Calculated properties

formula; space group; case; method; remark; E_form [eV per atom]
Ir4PbGe3; Pm; -; PET-OMAD-S (machine-learned potential); -; -0.1
TaMnNi6; P4/mmm; -; BEEF-vdW; -; -0.2
Mg2HgS3; Fdd2; -; DFT (r2SCAN); -; -1.2
Hf2NiGe2; C2/m; -; DFT-LDA; doubtful: it includes the strain energy of another functional's geometry; -0.8
Mg5Zn; R32; -; MS1; doubtful: it includes the strain energy of another functional's geometry; 0.0
Ni7AgAu4In4; P-43m; -; DFT (r2SCAN); -; -0.1
Rh3CuGa4; I4/mmm; -; MACE-MPA-0 (machine-learned potential); doubtful: it relaxed to a cell whose proportions differ from the given one's by over 8%; -0.5
Co2AlGe2; P-3m1; -; hybrid DFT (HSE06); doubtful: it includes the strain energy of another functional's geometry; -0.1
ZrTe2; R-3m; 2D sheet, 1 layer; MACE-MPA-0 (machine-learned potential); doubtful: it includes the strain energy of another functional's geometry; -0.9
Cs2K2ZnSb2; R-3m; -; DFT (PBEsol); -; -0.4
LaY5Bi6; C2/m; -; SOGGA; doubtful: it includes the strain energy of another functional's geometry; -0.9
Zr3Hf3Ge2P; P-62m; -; DFT (PBEsol); -; -0.9